Calculated properties

HSE06 gives B on Si's site next to a vacancy of Si in diamond cubic Si (Fd-3m) (charge -1, spin 1, about C3v symmetry, nucleus: Si with 4 Si at 2.36 to 2.37 Å, 2.37 Å from the atom with the most spin, mean of 6 alike) (remark: the isotropic part lacks core polarization) a ²⁹Si HFC A_xx (principal value of smallest magnitude) of -8.23 MHz, a ²⁹Si A-tensor principal component of second-largest magnitude of -9.11 MHz and a largest-magnitude principal value of the ²⁹Si hyperfine tensor of -15.4 MHz. HSE06 predicts that B_i in 4H-carborundum (4H polytype, charge 0, spin 1/2, about Cs symmetry, nucleus: Si with 3 C at 1.86 to 1.89 Å and 1 B at 1.90 Å, 2.57 Å from the atom with the most spin) (remark: this charge is never the stable one; the isotropic part lacks core polarization) has a ²⁹Si HFC A_xx (principal value of smallest magnitude) of -138 MHz, a ²⁹Si A-tensor principal component of second-largest magnitude of -139 MHz and a largest-magnitude principal value of the ²⁹Si hyperfine tensor of -176 MHz.